DFT results

According to transition-state theory on optB88-vdW//r²SCAN+rVV10 (no better than guessing on published processes), the initial uptake of bis(2,4-dimethylpentadienyl)ruthenium after the inhibitor (dimethylamino)trimethylsilane (100 Pa; a full layer wherever it stays) on bare Ru(0001) versus amorphous SiO2 with 4.1 OH per nm² (precursor at 10 Pa) (remark: r2SCAN+rVV10 missed its lab check on sticking probabilities; first steps on ideal surfaces, not a film's selectivity; one patch of a glass that a learned potential made; the slab has a lower form; this approach missed its lab check on selectivity; uptake on Ru(0001) may be too high; uptake on SiO2 is rough) has a log10 of the uptake rate on Ru(0001) over that on SiO2 (150 °C) of 21.8 and a log10 of the uptake rate on Ru(0001) over that on SiO2 (250 °C) of 17.4.